Computed values

* CdCuAs [I41md], on the lattice of CaCuAs: r2SCAN meta-GGA DOS within ~0.2 eV of E$_F$ 0.323 states/eV per atom
* IrO2 [P42/mnm], +6.75% shear strain between [110] and [001]: r2SCAN+rVV10 DOS within ~0.2 eV of E$_F$ 0.473 states/eV per atom, E$_{strained}$ − E$_{unstrained}$ 17.34 meV atom⁻¹, shear stress σ$_s$ 7.798 GPa
* BaAuAgGe2 [I-4m2]: GGA-PBEsol DOS within ~0.2 eV of E$_F$ 0.354 states/eV per atom
* CoNi2Zn [P4/mmm]: GGA-PBEsol DOS within ~0.2 eV of E$_F$ 1.332 states/eV per atom, average v$_F$ 1.989 10⁵ m/s, DOS spin polarization near E$_F$ -75.15 %, VRH shear modulus G 69.04 GPa, aggregate Young's modulus Y (VRH) 185.2 GPa, c$_{11}$ 232.5 GPa
* Au3Sn [Fm-3m]: HSE06 hybrid DFT DOS within ~0.2 eV of E$_F$ 0.210 states/eV per atom, average v$_F$ 11.61 10⁵ m/s
* oxygen [I4/mmm, #139], at 4 GPa, started as I4/mmm: rev-vdW-DF2 DOS within ~0.2 eV of E$_F$ 0.380 states/eV per atom, average v$_F$ 5.657 10⁵ m/s
* scandium monotelluride [P6$_3$/mmc, #194]: optB88-vdW DOS within ~0.2 eV of E$_F$ 0.637 states/eV per atom
* TiMo$_2$Ni [R-3m, #166]: r2SCAN meta-GGA DOS within ~0.2 eV of E$_F$ 1.244 states/eV per atom, average v$_F$ 2.669 10⁵ m/s